Calculated properties

When a sheet of TaSSe (P21/m) (2 layers) is calculated with PBE+D3(BJ), the density of states within about 0.2 eV of the Fermi energy is 0.488 states/eV per atom.
When AlB2-type HfB2 (P6/mmm) is calculated with r²SCAN+rVV10, the density of states within about 0.2 eV of the Fermi energy is 0.096 states/eV per atom.
We ran r²SCAN+SOC on a (100) thin film of Pd2GaSb (~7 Å thick, indexed on the ordered crystal's axes) and found that its density of states within about 0.2 eV of the Fermi energy is 0.424 states/eV per atom.
When the Co2Pd(11-20) surface (No. 164) (slab thickness = 6.4 Å) is calculated with GGA-PBE, the density of states within about 0.2 eV of the Fermi energy is 0.972 states/eV per atom, the DOS spin polarization near E_F is -62.52 % and the maximum atom-resolved spin moment is 1.917 Bohr magnetons.
We ran GGA-PBE on a (001) thin film of PtGa (thickness ~8 Å, Co replacing the outermost Pt atoms) and found that its density of states within about 0.2 eV of the Fermi energy is 0.710 states/eV per atom, its DOS spin polarization near E_F is -40.33 % and its maximum atom-resolved spin moment is 1.053 Bohr magnetons.
When a (101) thin film of BaCu2As2 (~8 Å thick, indexed on the ordered crystal's axes) is calculated with optB88-vdW, the density of states within about 0.2 eV of the Fermi energy is 0.464 states/eV per atom.
We ran GGA-PBEsol on the CrB-type VB(001) surface (slab thickness = 5.9 Å) and found that its density of states within about 0.2 eV of the Fermi energy is 0.505 states/eV per atom.
When hexagonal NbB2 is calculated with GGA-PBEsol, the density of states within about 0.2 eV of the Fermi energy is 0.337 states/eV per atom and the average Fermi velocity is 8.279 10⁵ m/s.
When B31 NiSi is calculated with GGA-PBEsol, the density of states within about 0.2 eV of the Fermi energy is 0.244 states/eV per atom.
We ran GGA-PBE on the VPtSi(110) surface (No. 216) (slab thickness = 4.1 Å) (remark: doubtful) and found that its density of states within about 0.2 eV of the Fermi energy is 0.541 states/eV per atom and its DOS spin polarization near E_F is 33.77 %.
We ran r²SCAN on the rhombohedral Sb(11-20) surface (slab thickness = 4.4 Å) and found that its density of states within about 0.2 eV of the Fermi energy is 0.256 states/eV per atom.
We ran GGA-PBE on the dhcp Pd(0001) surface (No. 194) (slab thickness = 6.8 Å) and found that its density of states within about 0.2 eV of the Fermi energy is 2.490 states/eV per atom.
When the (010) surface of Ta2AsP (Imm2) (10.2 Å film) is calculated with GGA-PBEsol, the density of states within about 0.2 eV of the Fermi energy is 0.523 states/eV per atom.
We ran LDA on the fcc Li(001) surface (slab thickness = 4.3 Å) and found that its density of states within about 0.2 eV of the Fermi energy is 0.595 states/eV per atom.
When the TaVN2(11-20) surface (No. 187) (slab thickness = 7.1 Å) is calculated with GGA-PBEsol, the density of states within about 0.2 eV of the Fermi energy is 0.413 states/eV per atom and the DOS spin polarization near E_F is -9.06 %.
We ran GGA-PBEsol on the ZrTa2C3(10-10) surface (No. 164) (slab thickness = 5.5 Å) and found that its density of states within about 0.2 eV of the Fermi energy is 0.548 states/eV per atom.